First-principles data

1. RbKO6 in C2/m: HSE06 E_form -0.33 eV per atom